Within LAK on r2SCAN geometries, an O atom (bonded to 3 In; 2.61 Å from the defect) at interstitial H (charge +1; as a hydroxyl; nearest metals In at 2.6 Å, In at 2.7 Å, In at 2.7 Å, In at 2.8 Å and In at 2.8 Å) in amorphous In-Zn-O with In:Zn = 5:1 (remark: such values missed their lab check; a learned potential made the glass) is found to have a ¹⁷O quadrupole coupling C_Q (eQV_zz/h) of 4.34 MHz.
An O atom (bonded to 1 In and 3 Ga at 1.88 to 2.30 Å) in amorphous In-Ga-O with In:Ga = 1:2 (pristine structure from quench run 4) was studied in LAK on r2SCAN geometries (remark: such values missed their lab check; a learned potential made the glass), where its ¹⁷O quadrupole coupling C_Q (eQV_zz/h) equals 2.77 MHz.
Within DFT (r2SCAN), an O atom (bonded to 2 In and 2 Ga; 3.84 Å from the defect) at interstitial H (charge -1; as H on metal; nearest metals Ga at 1.7 Å, In at 2.0 Å, Ga at 2.6 Å, In at 3.6 Å and Ga at 3.7 Å) in amorphous In-Ga-O with In:Ga = 3:1 (remark: such values missed their lab check; a learned potential made the glass; usually not the lowest form at this charge) is found to have a ¹⁷O quadrupole coupling C_Q (eQV_zz/h) of -3.12 MHz and an electric field gradient asymmetry parameter of 0.57.
Within LAK on r2SCAN geometries, an O atom (bonded to 2 Ga and 1 Zn; 3.38 Å from the defect) at interstitial H (charge -1; as H on metal; nearest metals Zn at 1.7 Å, Ga at 1.7 Å, Zn at 2.6 Å, Ga at 3.2 Å and In at 3.3 Å) in amorphous indium gallium zinc oxide with an atomic ratio of In:Ga:Zn = 1:1:2 (remark: such values missed their lab check; a learned potential made the glass; usually not the lowest form at this charge; includes a lasting rearrangement of the glass) is found to have a ¹⁷O quadrupole coupling C_Q (eQV_zz/h) of 3.62 MHz.